First-principles data

Within DFT-LDA, Ni4Al2Si5Ge in P1 (remark: doubtful: it includes the strain energy of another functional's geometry) is found to have a mixing enthalpy with respect to C2221 Ni$_2$AlGe$_3$ and C2221 Ni$_2$AlSi$_3$ of 3.376 meV/atom.